Simulation summary

Compound & Space group & Case & Functional & Average DOS within approximately ±0.2 eV of the Fermi level [states/eV per atom] \\
\hline
tetragonal Ir$_3$Ga$_2$Al(101) surface & P4/mmm & 8.6-Å-thick slab & MS1 & 0.317 \\